First-principles data

DFT (PBEsol) gives ordered In₀.₂₅Al₀.₇₅As in I4/mmm a near-Fermi-level density of states (DOS, window half-width ≈ 0.2 eV) of 0.485 states/eV per atom.
DFT (LDA) gives ordered Sn₀.₇₅Si₀.₂₅ (110) in I-42d (thickness t = 8.4 Å) a near-Fermi-level density of states (DOS, window half-width ≈ 0.2 eV) of 0.426 states/eV per atom.
DFT (r2SCAN) gives IrAgSi2 in Pmn21 a near-Fermi-level density of states (DOS, window half-width ≈ 0.2 eV) of 0.327 states/eV per atom.
LDA (VWN) predicts that the (10-10) surface of SiAl2 in P-3m1 (17.2 Å film) has a near-Fermi-level density of states (DOS, window half-width ≈ 0.2 eV) of 0.394 states/eV per atom.
DFT (PBE) gives NiAs-type SnCu a near-Fermi-level density of states (DOS, window half-width ≈ 0.2 eV) of 0.316 states/eV per atom and a mean Fermi velocity ⟨v_F⟩ of 11.89 10⁵ m/s.
DFT (LDA) gives gallium bismide (001) in P4/nmm (thickness t = 4.7 Å) (remark: doubtful) a near-Fermi-level density of states (DOS, window half-width ≈ 0.2 eV) of 0.378 states/eV per atom.
DFT (PBEsol) predicts that nickel monosilicide (010) in Pmmn (thickness t = 16.3 Å) has a near-Fermi-level density of states (DOS, window half-width ≈ 0.2 eV) of 0.305 states/eV per atom.
vdW-DF-C09 gives the (001) face of manganosite (manganous oxide) (thickness t = 8.7 Å) (remark: not the ground state) a near-Fermi-level density of states (DOS, window half-width ≈ 0.2 eV) of 0.378 states/eV per atom, a spin polarization around the Fermi energy of 25.39 % and a largest atomic spin magnetic moment of 4.427 μ_B.
rev-vdW-DF2 predicts that ordered Sn₀.₅Ge₀.₅Se₂ in P2/m (remark: doubtful) has a near-Fermi-level density of states (DOS, window half-width ≈ 0.2 eV) of 0.161 states/eV per atom.
DFT (PBEsol) gives MnFePt (11-20) in P3m1 (thickness t = 3.9 Å) (remark: doubtful) a near-Fermi-level density of states (DOS, window half-width ≈ 0.2 eV) of 1.638 states/eV per atom.
r²SCAN+rVV10 gives the (101) surface of L10 PdPt in P4/mmm (11.4 Å film) a near-Fermi-level density of states (DOS, window half-width ≈ 0.2 eV) of 1.895 states/eV per atom.
rev-vdW-DF2 gives a sheet of MoReS4 in Cc (2 layers) a near-Fermi-level density of states (DOS, window half-width ≈ 0.2 eV) of 0.551 states/eV per atom.
DFT (PBE) predicts that CoNiSi₄ (11-20) in R-3m (thickness t = 7.6 Å) (remark: doubtful) has a near-Fermi-level density of states (DOS, window half-width ≈ 0.2 eV) of 0.403 states/eV per atom.
optB88-vdW gives MoPt₂ (001) in Immm (thickness t = 12.4 Å) a near-Fermi-level density of states (DOS, window half-width ≈ 0.2 eV) of 0.844 states/eV per atom.
DFT (r2SCAN) predicts that alpha-Sr₂CrO₄ (001) (thickness t = 18.8 Å) has a near-Fermi-level density of states (DOS, window half-width ≈ 0.2 eV) of 0.415 states/eV per atom, a spin polarization around the Fermi energy of 100 % and a largest atomic spin magnetic moment of 1.662 μ_B.
DFT (r2SCAN) gives ordered W₀.₅Mo₀.₅ in Cmmm a near-Fermi-level density of states (DOS, window half-width ≈ 0.2 eV) of 0.483 states/eV per atom and a mean Fermi velocity ⟨v_F⟩ of 8.201 10⁵ m/s.
DFT (PBEsol) gives the (001) surface of InGaBi2 in P-4m2 (14.4 Å film) (remark: doubtful) a near-Fermi-level density of states (DOS, window half-width ≈ 0.2 eV) of 0.286 states/eV per atom.
DFT (LDA) predicts that copper (111) in Fm-3m (thickness t = 16.5 Å) has a near-Fermi-level density of states (DOS, window half-width ≈ 0.2 eV) of 0.307 states/eV per atom.
rSCAN gives rocksalt indium monophosphide (110) (thickness t = 3.9 Å) a near-Fermi-level density of states (DOS, window half-width ≈ 0.2 eV) of 0.236 states/eV per atom.
revPBE predicts that TaWMo₂Si₈ (010) in Cmm2 (thickness t = 7.9 Å) has a near-Fermi-level density of states (DOS, window half-width ≈ 0.2 eV) of 0.440 states/eV per atom.
rev-vdW-DF2 gives a 2D form of MnFeCl₄ in C2/m (layer count 1) a near-Fermi-level density of states (DOS, window half-width ≈ 0.2 eV) of 0.662 states/eV per atom, a spin polarization around the Fermi energy of -99.99 % and a largest atomic spin magnetic moment of 4.411 μ_B.
DFT (LDA) gives ZrSnSSe3 in Cm a near-Fermi-level density of states (DOS, window half-width ≈ 0.2 eV) of 0.244 states/eV per atom.
DFT (PBE) predicts that the (010) surface of Ta2AsP in Imm2 (6.8 Å film) has a near-Fermi-level density of states (DOS, window half-width ≈ 0.2 eV) of 0.536 states/eV per atom.
DFT (PBEsol) predicts that ordered Zr₀.₅Ti₀.₅N (11-20) in R-3m (thickness t = 9.4 Å) (remark: doubtful) has a near-Fermi-level density of states (DOS, window half-width ≈ 0.2 eV) of 0.359 states/eV per atom.